DFT results

Within r²SCAN, AgBTe2 (I-42d) is found to have an enthalpy of formation of 0.14 eV atom⁻¹. IrSnTe (P21/c) was studied in BLYP (remark: doubtful: it includes the strain energy of another functional's geometry), where its enthalpy of formation equals -0.09 eV atom⁻¹. Within PET-OMAD-S (machine-learned potential), TaNbAsP (Pc) is found to have an enthalpy of formation of -0.85 eV atom⁻¹. CsCa2InCl6 (R3) was studied in MACE-MPA-0 (machine-learned potential), where its enthalpy of formation equals -2.14 eV atom⁻¹. SnPtS4 (P3m1) (1 + 1 superlattice) was studied in LDA (remark: doubtful: it includes the strain energy of another functional's geometry), where its enthalpy of formation equals -0.51 eV atom⁻¹. Within PBEsol, Sr5MgS6 (C2/m) is found to have an enthalpy of formation of -2.04 eV atom⁻¹. Within LDA, CrCo2 (P63/mmc) is found to have an enthalpy of formation of 0.01 eV atom⁻¹. InGa2As2Sb (Cm) was studied in vdW-DF2, where its enthalpy of formation equals -0.19 eV atom⁻¹.